Q: What does PBEsol ΔSCF on r2SCAN+rVV10 geometries give for a Ta atom (in Cl3HOTa; bonded to O and 3 Cl, and to 2 O of the surface) of the adsorbed product of the step O-TaCl4* + H2O → O-TaCl3(OH)* + HCl (earlier: TaCl5 binds at O-H and loses Cl as HCl) on a-InGaZnO₄ (6.9 OH/nm²) (0.86 nm⁻² coverage) (remark: its lab check passed, but had no case like this; one small patch, and a learned potential made the glass; the surface is metastable, as it has a lower form; its calibration, in a metal, may not carry over; the product may have lower forms; less sure, as electrons probably drifted into a level that the hole pulls down; less sure for a transition metal in a compound)?
A: The tantalum 4f7/2 ionisation energy referred to the adsorbate-free surface's vacuum level after calibration against a single measured line is 31.10 eV.